Compound; Case; Functional; Remark; Result
amorphous mixed oxide of indium, gallium and zinc in the atomic proportions 5:1:3; "Zn atom (bonded to 5 O; 3.35 Å from the defect) at interstitial H (charge -1; as H on metal; nearest metals In at 1.8 Å, In at 2.1 Å, Zn at 2.3 Å, In at 3.2 Å and In at 3.3 Å)"; r2SCAN; "not checked against measurements; a learned potential made the glass; usually not the lowest form at this charge; includes a lasting rearrangement of the glass; without the cell's charged background, about 0.2 eV higher per unit of positive charge; with the core hole its sign may differ"; "Zn 1s binding energy shift in the initial-state approximation, relative to the Zn mean in the pristine film -0.23 eV; initial-state contribution to the Zn 1s binding energy shift, referenced to the same atom with no defect present -0.11 eV"
4H-SiC; P replacing C neighboring a C self-interstitial, 4H polytype, charge -1, on the C site with 4 Si at 1.88 to 1.90 Å, atom: Si with 3 C at 1.79 to 1.87 Å and 1 P at 2.16 Å, 2.2 Å from the defect; r2SCAN ΔSCF; "such values missed their lab check; the frozen core may make Si's shifts 10 to 20% too large"; "ΔEB(Si 2p) relative to the same site in the perfect lattice -0.95 eV; Si 2p core-level shift with respect to the site-averaged pristine bulk value -0.93 eV; Si 2p initial-state CLS vs. the equivalent site in defect-free bulk -0.79 eV; ΔEB(Si 2p) due to final-state effects (vs. the same site in the pristine host) -0.16 eV"